According to GGA-PBEsol, the band of the antisymmetric N-H stretch of weakly hydrogen-bonded NH2 bonded to Si (one mode per cell) at the reacting site after the step N-H* + Hf(NMe2)4 → N-Hf(NMe2)3* + HNMe2 on β-Si3N4(0001) surface terminated with 6.0 NH2 and 6.0 NH per nm² (1.5 nm² cell) (remark: not checked against measurements; the product may have lower forms; rough, from few k-points) has an IR band intensity per simulation cell (sum over both field directions parallel to the surface) of 29 km/mol.

At the binary-encounter-Bethe (BEB) theory on G0W0 levels//ωB97X-D3(BJ) level, gaseous PbBr2 (name: lead dibromide) (remark: not checked against measurements; too low, as an outer core shell is left out) shows a position of the maximum in the electron ionisation cross-section of 54 eV.

At the r2SCAN ΔSCF on r2SCAN+rVV10 geometries level, an F atom (bonded to 3 La of the surface; F-surface La 2.45 to 2.60 Å; one of 2 alike) of reacted NF3 (split into NO (with O from the slab, on La and O) and 3 × F (on La)) on clean hexagonal La2O3(0001) (coverage 0.83 per nm²) (remark: not checked against measurements; other products may be lower; a little less sure, as it converged slowly) shows a chemical shift ΔE_b of the fluorine 1s binding energy relative to fluorine bonded to nitrogen in NF3 vapour of -6.71 eV and an electronic relaxation part of the fluorine 1s XPS shift, referenced to F attached to N in NF3 vapour of -1.97 eV.

At the LAK on r2SCAN geometries level, a Ga atom (bonded to 4 O; 3.21 Å from the defect) at an O vacancy with one H 3.6 Å away (charge -1; as H on metal; the missing O was bonded to 2 In and 1 Ga; the metals nearest to the vacant site are Zn at 1.5 Å, In at 1.9 Å, Zn at 2.1 Å, Zn at 2.6 Å and Ga at 3.0 Å) in amorphous InGaZnO4 (cooled at 270 K/ps) (remark: such values missed their lab check; a learned potential made the glass; metals trap two of the electrons, and in HSE06 such forms are almost never as stable as charge +1; includes a lasting rearrangement of the glass) shows a gallium-71 quadrupolar coupling C_Q of 20.6 MHz.

At the r2SCAN on r2SCAN+rVV10 geometries level, the reaction Ti-O + CH3OH → Ti-OCH3 + H-O of one molecule with one Ti-O bond in a-TiO2 (at one 1.97 Å bond picked as typical, with the attacked Ti bonded to 6 O, and the leaving O to 3 Ti at angles of 102° and 145° to the bond) (remark: barely checked against measurements; a learned potential made the glass; other bonds change too; probably about 0.2 eV too low, to judge by coupled cluster on molecules; the search is unsure in glasses with a metal; the attacked bond doesn't fully break) shows an energy of the activated complex relative to the free gas and the bare glass of 3.84 eV.

At the LAK on r2SCAN geometries level, an O atom (bonded to 2 Ga and 1 Zn at 1.80 to 2.03 Å) in amorphous Ga-Zn oxide (Ga:Zn = 5:1) (defect-free, quenched sample 7) (remark: such values missed their lab check; a learned potential made the glass) shows a ¹⁷O QCC (C_Q) of 3.71 MHz.

According to PBE0-D3(BJ)//ωB97X-D3(BJ), the reactant complex of the gas-phase protolysis MoOCl3 + HN(CH3)2 → MoO(N(CH3)2)Cl2 + HCl (doublet) (remark: not checked against measurements) has a H_rel (298 K, separated reactants as zero) of -148.1 kJ mol⁻¹.

According to harmonic transition-state theory on rev-vdW-DF2, N2H4* → NH2NH* + H* on Ir(211) precovered with 9.1 NH/nm² (1.09 nm² cell) (remark: this method missed its lab check on clean surfaces' barriers; the layer rearranges into a higher form than its reference, and a lower one may exist) has a log10 of the forward rate constant in s⁻¹ at 200 °C of 1.6, a log10 of the forward rate constant in s⁻¹ at 300 °C of 3.8, a log10 of the forward rate constant in s⁻¹ at 400 °C of 5.3 and a log10 k_b (s⁻¹ per site, unit coverages) at 300 °C of 6.0.

At the r²SCAN level, an O atom (bonded to 3 Ga; 2.97 Å from the defect) at an O vacancy holding one H (charge +1; as H on metal; the missing O was bonded to 1 Ga and 2 Zn; nearest metals Zn at 1.6 Å, Zn at 1.9 Å, Ga at 2.8 Å, Ga at 3.2 Å and Ga at 3.4 Å) in amorphous Ga-Zn oxide (Ga:Zn = 1:1) (remark: not checked against measurements; a learned potential made the glass; includes a lasting rearrangement of the glass; without the cell's charged background, about 0.2 eV higher per unit of positive charge; with the core hole its sign may differ) shows an initial-state O 1s binding energy relative to the average for oxygen in the defect-free film of 0.76 eV and a defect-induced initial-state shift in the O 1s binding energy of the same atom of -0.03 eV.

At the r2SCAN+rVV10 level, a threefold-coordinated Si atom with one dangling bond and three Si neighbours, near the interface between Al2O3 and Si(001) (0.5 Å into the Si from interface 2, the lower (001) face of Si against Al2O3, total charge 0, reaction: among the atoms of Si-Cl + H2O, a step that breaks Si-Cl, Al-O and O-H and forms Si-O, Al-Cl and O-H) (remark: one path at one site in one model; not checked against measurements) shows an E_rel of the initial state (ref. charge-neutral passivated site alone and free H2O) of -0.09 eV.

According to PW6B95-D3(BJ)//ωB97X-D3(BJ), HfH3F + SiH4 → HfH4 + SiH3F (gas-phase ligand exchange) (remark: not checked against measurements; the saddle lies below the separated products) has an activation enthalpy at 298 K relative to the separated reactants on the singlet surface of 98.8 kJ mol⁻¹.

According to GGA-PBEsol, monoclinic P21/c HfO2 with 3.12% cation-site Be doping and 1.56% of O sites vacant for charge compensation (clamped to the polar phase's (111) plane at +2% biaxial strain, in its own lowest orientation, one quasi-random Hf31BeO63 cell) (remark: not checked against measurements) has an energy relative to the polar o-phase (Pca2_1) film of -25.3 meV per formula unit.

At the RPBE level, O at the Σ11 (113)[1-10] symmetric tilt grain boundary in fcc Ag (one solute atom per 0.70 nm²) (remark: only its sign in r2SCAN was checked against measurements) shows a Rice-Wang change in work of separation per solute atom, solute at its most stable site on either fracture surface (negative if embrittling) of -0.44 eV.

At the r2SCAN+rVV10 level, the reaction Ti-O + HF → Ti-F + H-O of one molecule with one Ti-O bond in a-SrTiO3 (at one 1.84 Å bond picked for a low product, with the attacked Ti bonded to 5 O, and the leaving O to 1 Ti and 4 Sr at angles of 89°, 95°, 105° and 159° to the bond) (remark: a learned potential made the glass; other bonds change too; the molecule falls apart with no barrier; the attacked bond doesn't fully break) shows a reaction-energy zero-point correction ΔZPE (free gas and pristine glass as reference) of 0.10 eV.

According to rev-vdW-DF2, the reaction Al(CH3)(Cp)* → Al(CH3)* + (Cp)* on Al/Ru-terminated RuAl(110) (remark: this method puts whole depositions too far uphill; an adsorbate's ring lies on the surface, and has nearly left its metal) has a reaction energy relative to isolated adsorbed species, without coadsorbate interactions of -0.39 eV.

According to r²SCAN, N on Ge's site next to Si on Ge's site in diamond-cubic Ge (Fd-3m) (at the measured lattice, charge -1, Cs symmetry, local vibrational mode: the 5th highest of 5, an asymmetric Ge-Si-Ge stretch) has a harmonic wavenumber ν̃ of 333 cm⁻¹, a harmonic wavenumber for ²⁸Si → ³⁰Si isotopic substitution at the Si atom of the defect of 325 cm⁻¹ and a ν̃_harm (¹⁴N → ¹⁵N at the defect's N) of 333 cm⁻¹.

According to G0W0@ωB97X-D3(BJ)//ωB97X-D3(BJ), gaseous Si(OH) (name: hydroxosilicon) (remark: not checked against measurements) has a BE of occupied level 1 (levels counted from the highest, degeneracies grouped) of 7.1 eV, a BE of occupied level 2 (levels counted from the highest, degeneracies grouped) of 11.2 eV, a BE of occupied level 3 (levels counted from the highest, degeneracies grouped) of 12.0 eV, a BE of occupied level 4 (levels counted from the highest, degeneracies grouped) of 13.3 eV, a BE of occupied level 5 (levels counted from the highest, degeneracies grouped) of 14.5 eV and a BE of occupied level 6 (levels counted from the highest, degeneracies grouped) of 15.0 eV.

At the RPBE ΔSCF on r2SCAN+rVV10 geometries level, a C atom (bonded to 3 H and C; one of 4 alike) of intact adsorbed Si(OEt)4 on clean TiN(100) surface (coverage 0.86 per nm²) (remark: its lab check passed, but had no case like this; the hole is probably overscreened in this small cell) shows a binding energy of the C 1s photoemission line (zero at the Fermi level, calibrated using one measured line) of 286.12 eV.

According to RPBE//r2SCAN+rVV10, the removal of one surface atom as TiBr4(g) on TiSi2(C54)(001), rearranged from the bare surface, at 7.7 adsorbed Br per nm² (1.57 nm² cell) (remark: not checked against measurements; a rebuilt layer, which a real surface needn't reach; an upper bound) has an energy cost of removal at the easiest site found, with any ligands abstracted from the surface of -0.88 eV.

According to HSE06-D3(BJ)//r2SCAN+rVV10, the ligand transfer F* + Al(C2H5)3 → C2H5* + AlF(C2H5)2, which hands C2H5 to a top Hf atom (originally bonded to 5 F and 1 O) on am-HfO2 with 6.7 F per nm² of surface (1.19 nm² cell) (remark: not checked against measurements; one patch of a glass that a learned potential made; the surface is metastable, as it has a lower form) has an energy of the deepest minimum found relative to the separated reactants of -2.14 eV and a ΔE_rxn from the most strongly bound state found to the separated products of 2.25 eV.

According to harmonic transition-state theory on r2SCAN+rVV10//rev-vdW-DF2, the reaction Rh(MeCp)(chd)* → Rh(chd)* + (MeCp)* on Rh(111) precovered with 5.7 NH per nm² (1.57 nm² cell, chd: 1,3-cyclohexadiene) (remark: the same calculation in rev-vdW-DF2 missed its lab check on clean surfaces' barriers; the barrier may be far too high, as the path may not begin at the reactant's lowest pose; DFT didn't follow the whole path; the slab's lower magnetic state isn't used; may be too fast, as any rise to the separated fragments isn't counted) has a log10 of the forward rate constant in s⁻¹ at 200 °C of -3.0, a log10 of the forward rate constant in s⁻¹ at 300 °C of -0.4, a log10 of the forward rate constant in s⁻¹ at 400 °C of 1.5 and a base-10 logarithm of the reaction probability per incident gas molecule at 300 °C, if not blocked by the layer of -9.1.

At the HSE level, monoclinic P21/c Hf0.5Zr0.5O2 co-doped with Y (6.25%) and W (3.12%) on the cation sublattice (stress-free, one quasi-random Zr15Hf14Y2WO64 cell) shows an average clamped static dielectric constant of 18.8, a lowest principal static dielectric constant at constant strain of 15.5, an ε_2^S (static, ε_1^S ≤ ε_2^S ≤ ε_3^S, principal values) of 19.4 and a maximum principal static dielectric constant, strain-clamped of 21.5.

According to HSE, Hf on the Al site next to Ti on the Al site in wurtzite AlN (P63mc, #186) (charge +1, spin 1/2, about Cs symmetry, nucleus: N with 2 Al at 1.88 Å, 1 Hf at 2.01 Å and 1 Ti at 2.08 Å, 2.08 Å from the atom with the most spin) has a ¹⁴N HFC principal value A_ii (lowest in magnitude) of -0.20 MHz, a nitrogen-14 hyperfine interaction tensor eigenvalue with the middle absolute value of -4.80 MHz, a largest-magnitude principal value of the ¹⁴N hyperfine tensor of -4.96 MHz and a core-polarization contribution to the ¹⁴N isotropic hyperfine coupling constant of -0.41 MHz.

According to binary-encounter-Bethe (BEB) theory on G0W0 levels//ωB97X-D3(BJ), gaseous SiH3(NHtBu) (name: (tert-butylamino)silane) (remark: not checked against measurements) has a position of the maximum in the electron ionisation cross-section of 71 eV.